Computed values

zinc-blende silicon carbide, silicon-site molybdenum, 3C polytype, charge +1, spin 1/2, about D2d symmetry, nucleus: Si with 4 C at 1.87 to 1.90 Å, 3.13 Å from the atom with the most spin, mean of 8 alike / hybrid DFT (HSE06) (remark: the isotropic part lacks core polarization) / Si-29 contact hyperfine constant -37.1 MHz / silicon-29 dipolar hyperfine coupling constant (A∥ − A_iso)/2 -2.75 MHz